{"formula": "1T-NiTe2", "case": "-0.75% (10-10) biaxial strain", "xc": "PBE+D3(BJ)", "density of states within about 0.2 eV of the Fermi level [states/eV per atom]": 0.526, "mean Fermi velocity [10⁵ m/s]": 6.220, "energy relative to the unstrained cell [meV/atom]": 0.973, "mean in-plane stress, positive in tension [GPa]": -0.922}
{"formula": "PbAl2CGe", "sg": "P3m1, trigonal", "xc": "LDA", "density of states within about 0.2 eV of the Fermi level [states/eV per atom]": 0.237}
{"formula": "NbVN2", "sg": "P3m1, trigonal", "case": "uniaxial [1-100] strain of +2%", "xc": "PBE", "remark": "doubtful: the average over energy may be far from the value at the Fermi level itself, and can even change the other way", "density of states within about 0.2 eV of the Fermi level [states/eV per atom]": 0.575}
{"formula": "NbCrN2", "sg": "P4/mmm, tetragonal", "xc": "PBEsol", "density of states within about 0.2 eV of the Fermi level [states/eV per atom]": 0.457, "mean Fermi velocity [10⁵ m/s]": 5.921, "spin polarisation near the Fermi level [%]": 3.39, "largest spin moment on one atom [μB]": 2.370}
{"formula": "CuGaS2", "sg": "P3m1, trigonal", "case": "+2% (10-10) biaxial strain", "xc": "r2SCAN", "remark": "doubtful: the average over energy may be far from the value at the Fermi level itself, and can even change the other way", "density of states within about 0.2 eV of the Fermi level [states/eV per atom]": 0.110}
{"formula": "Pt3NiGeSi3", "sg": "Pm, monoclinic", "case": "uniaxial [100] strain of -1%", "xc": "r2SCAN", "density of states within about 0.2 eV of the Fermi level [states/eV per atom]": 0.262}
{"formula": "MoSbI", "sg": "P-6m2, hexagonal", "case": "under an applied pressure of 1.5 GPa", "xc": "PBE", "density of states within about 0.2 eV of the Fermi level [states/eV per atom]": 1.031}
{"formula": "rock salt VC", "sg": "Fm-3m, cubic", "case": "+2% biaxial (001) strain at constant perpendicular cell length", "xc": "SCAN", "density of states within about 0.2 eV of the Fermi level [states/eV per atom]": 0.574, "mean Fermi velocity [10⁵ m/s]": 4.672, "energy relative to the unstrained cell [meV/atom]": 18.46, "mean in-plane stress, positive in tension [GPa]": 14.94}